DFT results

crystal & case & theory & remark & nuclear quadrupole coupling constant C_Q of ¹⁷O [MHz] \\
\hline
amorphous InGaZnO4 (cooled at 270 K/ps) & O atom (bonded to 2 In, 1 Ga and 1 Zn at 1.90 to 2.28 Å), defect-free, quenched sample 7 & HSE06 on r2SCAN geometries & such values missed their lab check; a learned potential made the glass; the sign means little, as η is near 1 & 2.10 \\